Within HSE06, monoclinic BaSr$_{2}$NiO$_{4}$ in C2/c (at 2.5 GPa) is found to have a volume of 16.0 Å³ per atom.
Within PBEsol, ThCr2Si2-type BaRh$_{2}$As$_{2}$ is found to have an intrinsic resistivity at 300 K of 35.1 μΩ-cm.
Within LDA, hexagonal Nb$_{4}$ZnGeC$_{2}$ in P$\bar{6}$m2 is found to have a computed electronic band gap of 0.00 eV.
Within PBEsol, monoclinic YScIn$_{2}$N$_{4}$ in Cm is found to have a computed direct gap E$_{g}$,dir of 1.269 eV.
Si3C in P3m1 (at 12 GPa) was studied in r²SCAN (remark: doubtful: the cell's symmetry or starting geometry may have kept it from a lower structure), where its change in cell volume equals -15.04 %.
Within r²SCAN, trigonal Cs$_{3}$HF$_{2}$ in P$\bar{3}$m1 is found to have a frequency of the highest optical mode at Γ in the computed cell of 687.6 cm⁻¹.
Within MACE-MPA-0 (machine-learned potential), orthorhombic BaMg$_{2}$Au in Cmcm (remark: without LO-TO splitting) is found to have a highest optical phonon frequency at Γ of 226 cm⁻¹.
Within HSE06, rhombohedral ordered Cd$_{0.25}$Zn$_{0.75}$Se$_{0.75}$Te$_{0.25}$ in R3m is found to have a length of lattice vector a of 8.388 angstrom, a unit cell dimension c of 10.23 angstrom, a mass density of 5.377 g/cm³ and a nearest-neighbor distance averaged over all atoms of 2.531 angstrom.
orthorhombic GaB$_{2}$As$_{3}$ in Imm2 (on the lattice of GaB2P3) was studied in LDA (remark: doubtful: the gap is so narrow that the bands may be crossed or inverted), where its computed direct gap E$_{g}$,dir equals 0.447 eV.
Within EAM (force field), tetragonal Ag$_{5}$Cu$_{3}$ in P4/mmm is found to have a frequency of the lowest Γ-point optical mode (negative values denote imaginary frequencies) of 50.28 cm⁻¹.
Within PBEsol, Sc3Ag2Zn in P4/mmm is found to have a mass density of 6.096 g/cm³, a nearest-neighbor distance averaged over all atoms of 2.894 angstrom, a length of lattice vector a of 3.350 angstrom, a unit cell dimension c of 10.10 angstrom and a mean Ag-site bond distance (CN = 8) of 2.927 angstrom.
Within HSE06, tetragonal ScGaAlN$_{3}$ in I4mm (+4.5% biaxial strain in the (110) plane, other dimensions held) is found to have a nearest-neighbor distance averaged over all atoms of 2.063 angstrom, a minimum distance from Sc to its nearest neighbors of 2.160 angstrom and a largest Sc–ligand distance in the first coordination shell of 2.319 angstrom.
Within HSE06, tetragonal Mg$_{4}$PtCu in I422 (remark: doubtful) is found to have an electronic density of states near the Fermi level (within about 0.2 eV) of 0.394 states/eV per atom.
Within PBEsol, Pb3Si5 in Pmm2 is found to have a volume of 26.4 Å³ per atom.
BaCdSn in P63/mmc was studied in r²SCAN+SOC, where its computed electronic band gap equals 0.00 eV.
triclinic GaB$_{4}$As$_{3}$PSb in P1 was studied in HSE06, where its computed direct gap E$_{g}$,dir equals 2.369 eV.